Simulation summary

When Fe3Cu (Cmcm) is calculated with PBEsol, the density is 8.536 g/cm^3, the mean nearest-neighbour (NN) spacing is 2.428 Å, the a-axis length is 5.490 Å, the lattice parameter b is 8.117 Å and the cell parameter along the c axis is 4.035 Å.
We ran PBEsol on PuMn2 (P63/mmc) (remark: doubtful) and found that its lowest optical-branch frequency at the BZ center (negative for an imaginary mode) is 51.13 cm⁻¹.
When BeFe2Si (P4/mmm) is calculated with vdW-DF2, the electronic density of states near the Fermi level (within about 0.2 eV) is 0.959 states/eV per atom, the mean Fermi velocity ⟨v_F⟩ is 3.022 10⁵ m/s, the near-E_F spin polarization is -55.29 %, the highest spin magnetic moment among all atomic sites is 0.589 μB, the Poisson's ratio ν_H in the Hill approximation is 0.277 and the longitudinal wave velocity of the polycrystalline aggregate is 7.340 km s⁻¹.
When silver bismuth sulfide (R-3m) is calculated with RPA@r2SCAN, the enthalpy of formation is -0.37 eV atom⁻¹. Experiment gives AgBiS2 (phase not stated) a formation enthalpy of -118.6 kJ/mol, or -0.3073 eV/atom (298 K, EMF).
When Cu2ZnIn2S5 (Cm) is calculated with PBEsol, the mean atomic volume is 20.5 Å3/atom.
We ran MS-B86bl on HfPd2Al (P63/mmc) and found that its electronic density of states near the Fermi level (within about 0.2 eV) is 0.528 states/eV per atom.
When Ga2B4AsSb5 (Pmm2) is calculated with r2SCAN, the density is 5.837 g/cm^3, the mean nearest-neighbour (NN) spacing is 2.307 Å, the a-axis length is 3.840 Å, the lattice parameter b is 11.62 Å, the cell parameter along the c axis is 5.525 Å and the average B-site bond length (4 nearest neighbors) is 2.306 Å.
When Ta2VFe3 (R-3m) is calculated with LDA (remark: doubtful), the G_H is 110.3 GPa, the Young's modulus (Voigt–Reuss–Hill average) is 292.8 GPa, the elastic constant C11 is 464.6 GPa, the elastic constant C12 is 176.2 GPa, the elastic constant C13 is 199.9 GPa and the elastic constant C33 is 453.9 GPa.
We ran rev-vdW-DF2 on ZrSnS2Te2 (P-3m1) and found that its enthalpy of formation is -0.83 eV atom⁻¹.
When VIn2AlO6 (R3) is calculated with LDA, the magnetic moment per atom is 0.20 Bohr magnetons per atom.
When BeCdZnSe3 (Imm2) (-3.6% uniaxial strain along [010]) is calculated with LDA, the strain energy is 7.573 meV atom⁻¹ and the applied uniaxial stress (σ > 0 for tension) is -3.096 GPa.
We ran mBJ on PbGeSi4N8 (I-4) ([100], [001] shear strain component = +4.5%) and found that its effective mass of electrons is 0.46 m₀.